Simulation summary

r²SCAN+rVV10 gives a vacuum-separated Hf$_{0.5}$Zr$_{0.5}$O$_2$ ($\bar{1}$01) slab containing 8 cation layers and constructed from the monoclinic structure (space group P21/c) (Hf and Zr ordered on alternate planes, bare slab with its in-plane cell relaxed, areas taken before relaxation) (remark: not checked against measurements) an effective coordination number in cation layer 1 (counted from the surface, mean of both faces) of 4.8, an effective coordination number in cation layer 2 (counted from the surface, mean of both faces) of 6.8, an effective coordination number in cation layer 3 (counted from the surface, mean of both faces) of 6.9 and an effective coordination number in cation layer 4 (counted from the surface, mean of both faces) of 6.8.
r²SCAN+rVV10 predicts that a free-standing (101) film of 5 cation layers cut from tetragonal (P42/nmc) ZrO2 (indexed on a 3.6 × 3.6 × 5.2 Å cell, with 2 × (O replaced by 2 F) on each face per 45 Å² cell) (remark: not checked against measurements) has an effective coordination number in cation layer 1 (counted from the surface, mean of both faces) of 5.4, an effective coordination number in cation layer 2 (counted from the surface, mean of both faces) of 6.3 and an effective coordination number in cation layer 3 (counted from the surface, mean of both faces) of 6.4.
r²SCAN+rVV10 gives a vacuum-separated HfO$_2$ (010) slab containing 6 cation layers and constructed from the monoclinic structure (space group P21/c) (2 × (O → NH) per face per cell, cell area 26 Å²) (remark: not checked against measurements) an effective coordination number in cation layer 1 (counted from the surface, mean of both faces) of 5.6, an effective coordination number in cation layer 2 (counted from the surface, mean of both faces) of 6.7 and an effective coordination number in cation layer 3 (counted from the surface, mean of both faces) of 6.7.
r²SCAN+rVV10 predicts that a free-standing (100) film of 8 cation layers cut from rutile (P42/mnm) TiO2 (bare) (remark: not checked against measurements) has an effective coordination number in cation layer 1 (counted from the surface, mean of both faces) of 4.5, an effective coordination number in cation layer 2 (counted from the surface, mean of both faces) of 5.7, an effective coordination number in cation layer 3 (counted from the surface, mean of both faces) of 5.9 and an effective coordination number in cation layer 4 (counted from the surface, mean of both faces) of 5.9.